Computed values

orthorhombic CuIrC$_4$ in No. 65 by SevenNet-l3i5 (machine-learned potential) => energy of formation 2.05 eV/atom
monoclinic AuSi$_4$P$_2$ in No. 12 by DFT (r2SCAN) => energy of formation 0.11 eV/atom
Mo5CrN6 in C2/m by hybrid DFT (HSE06) => energy of formation -0.22 eV/atom
triclinic NbInO$_4$ in No. 2 by r2SCAN+rVV10 (remark: doubtful: the cell isn't fully relaxed) => energy of formation -2.51 eV/atom
rhombohedral CrTa$_2$HfC$_3$ in No. 160 by RPA@r2SCAN => energy of formation -0.51 eV/atom
rhombohedral MoAl$_3$C$_4$ in No. 166 by DFT (r2SCAN) => energy of formation 0.22 eV/atom
tetragonal Hf$_3$SiO$_8$ in No. 121 by SevenNet-l3i5+D3(BJ) (machine-learned potential) => energy of formation -3.40 eV/atom
In3Ga2BP6 in P3m1 by DFT (PBEsol) => energy of formation -0.09 eV/atom
monoclinic Zn$_2$Pb$_4$N$_2$AsP in No. 6 by DFT (r2SCAN) => energy of formation 0.11 eV/atom
tetragonal AgPbAsS$_4$ in No. 82 by hybrid DFT (HSE06) => energy of formation -0.18 eV/atom
monoclinic Y$_2$SrSe$_4$ in No. 10 by SCAN => energy of formation -2.22 eV/atom
Au3Hg2In3Se8 in P-4 by PET-OMat-S (machine-learned potential) => energy of formation -0.28 eV/atom
cubic Na$_2$CsSb in No. 225 by MACE-MPA-0 (machine-learned potential) => energy of formation -0.37 eV/atom
monoclinic TaTl$_2$Cl$_2$Br$_4$ in No. 12 by DFT (PBEsol) => energy of formation -1.05 eV/atom
LaLuGeN2O2 in P3m1 by hybrid DFT (HSE06) => energy of formation -1.79 eV/atom
tetragonal Al$_3$CuCo$_4$ in No. 99 by MS1 (remark: doubtful: it includes the strain energy of another functional's geometry) => energy of formation -0.31 eV/atom
cubic IrSrBa$_2$Se$_6$ in No. 225 by hybrid DFT (HSE06) (remark: doubtful: it includes the strain energy of another functional's geometry) => energy of formation -1.08 eV/atom
orthorhombic Ni$_2$Ca$_3$O$_5$ in No. 65 by BEEF-vdW (remark: doubtful: it includes the strain energy of another functional's geometry) => energy of formation -2.07 eV/atom
trigonal Zn$_2$BePbS$_4$ in No. 156 by PET-OMat-S+D3(BJ) (machine-learned potential) => energy of formation -0.72 eV/atom
BaSrSc2F10 in C2 by DFT (r2SCAN) => energy of formation -4.23 eV/atom
monoclinic Ga$_4$AuAg$_2$ in No. 12 by PET-OMat-S (machine-learned potential) => energy of formation -0.06 eV/atom
hexagonal AlHf$_5$C$_2$ in No. 187 by PET-OMAD-S (machine-learned potential) => energy of formation -0.62 eV/atom
cubic InRbCs$_2$F$_6$ in No. 225 by SOGGA => energy of formation -2.71 eV/atom
orthorhombic HgAu$_2$SiSe$_4$ in No. 31 by WC (remark: doubtful: it includes the strain energy of another functional's geometry) => energy of formation -0.11 eV/atom
orthorhombic AgSbTe$_2$ in No. 65 by DFT (PBEsol) => energy of formation 0.00 eV/atom; vs measured: AgSbTe2 (Fm-3m): formation enthalpy = -44.5 kJ/mol (298 K, EMF)
MgCd2Zn3Te6 in Cm by TM (remark: doubtful: it includes the strain energy of another functional's geometry) => energy of formation -0.40 eV/atom
In4GaN5 in I-4m2 by vdW-DF-C09 (remark: doubtful: it includes the strain energy of another functional's geometry) => energy of formation -0.26 eV/atom
trigonal SnTaHfS$_6$ in No. 156 by r2SCAN+D3(BJ) => energy of formation -1.21 eV/atom
cubic Co$_3$Ge in No. 225 by DFT (r2SCAN) => energy of formation -0.04 eV/atom
orthorhombic HgSn$_2$SeTe$_2$ in No. 44 by AM05 (remark: doubtful: it includes the strain energy of another functional's geometry) => energy of formation -0.23 eV/atom
rhombohedral In$_4$BP$_5$ in No. 160 by vdW-DF2 => energy of formation 0.00 eV/atom
tetragonal ZnNi$_2$Co in No. 123 by MS-B86bl => energy of formation -0.09 eV/atom